Calculated properties

According to r2SCAN meta-GGA, Sc5Nb3Fe6Be9Al (R3m) has a density of 4.92 g/cm³, an energy above competing phases of 136 meV/atom, a cohesive energy of 4.49 eV/atom and a states at Fermi level of 0.54 per eV per atom.
According to r2SCAN meta-GGA, MoMnCo2 (Cmcm) (no spin) has a volume of 11 Å³/atom.
According to r2SCAN+rVV10, Ga3S4 (P2/c) has a net magnetic moment of 0.0 μB/atom.
At the PBEsol+DMFT at 600 K with a fixed double counting, paramagnetic level, Sc4CoPd3Bi4 (P-43m) (double counting: fixed, bands: pbesol, kelvin: 600) shows a paramagnet's gap by DMFT of 0.0 eV, a mass enhancement by DMFT of 1.25, an electronic heat capacity coefficient γ by DMFT, per formula unit of 21.4 mJ/(mol K²), a paramagnet's largest lasting local moment along one axis by DMFT of 0.34 μB and a largest instantaneous local moment along one axis by DMFT of 1.38 μB.
At the r2SCAN meta-GGA level, K8Ru4Nb3SbO24 (Pm-3m) shows a volume of 12 Å³/atom.
According to r2SCAN+rVV10, Ta2NO7 (Pm) has a net magnetic moment of 0.0 μB/atom.
At the r2SCAN+DMFT at 600 K with a fixed double counting, paramagnetic level, Li7Mn4Te8 (P3m1) (double counting: fixed, bands: r2scan, kelvin: 600) shows a paramagnet's gap by DMFT of 0.0 eV, a paramagnet's largest lasting local moment along one axis by DMFT of 4.55 μB and a largest instantaneous local moment along one axis by DMFT of 4.59 μB.
At the r2SCAN meta-GGA level, Cu2AgIn3 (P2_1/c) shows a density of 8.53 g/cm³, an energy above competing phases of 21 meV/atom, a cohesive energy of 3.02 eV/atom and a states at Fermi level of 0.26 per eV per atom.
At the r2SCAN meta-GGA level, Ru4AlSi3 (I4/mmm) shows a computed band gap of 0.0 eV.
At the r2SCAN meta-GGA level, WNiP (P-62m) shows a bulk modulus of 272 GPa.
At the r2SCAN meta-GGA level, Re3OsN (P6_3mc) shows a shear modulus of 236 GPa and a Young's modulus of 594 GPa.
According to r2SCAN+rVV10, Cu4SnTe4 (P-1) has a density of 6.59 g/cm³, an energy above competing phases of 39 meV/atom, a cohesive energy of 3.43 eV/atom and a states at Fermi level of 0.29 per eV per atom.